{"formula": "B on Si's site near the interface of SiO2 on Si(001) (model 3)", "case": "7.7 Å from interface 1 on the Si side", "xc": "TASK", "remark": "one site in one model; shallow levels aren't counted", "stable charge across the gap of Si [e]": -1}